Computed values

formula	system	method	remark	quadrupole coupling C_Q of ¹⁷O [MHz]
amorphous InGaZnO4 of low density (4.75 g/cm³)	O atom (bonded to 1 In and 2 Ga; 2.57 Å from the defect) at an O vacancy (charge +2; the missing O was bonded to 3 In; nearest metals In at 2.3 Å, In at 2.5 Å, In at 2.7 Å, Ga at 3.2 Å and Ga at 3.6 Å)	HSE06 on r2SCAN geometries	such values missed their lab check; a learned potential made the glass	5.79